crystal & symmetry & functional & hole mass (in the ab plane) [m_e] & hole mass (along c) [m_e] \\
\hline
trigonal BaPb$_2$Br$_6$ (barium lead bromide) & P$\bar{3}$1m & r2SCAN+rVV10 & 2.5 & 1.2 \\
rhombohedral GeMnNi$_2$O$_6$ & R3 & r2SCAN+U & 3.4 & 2.6 \\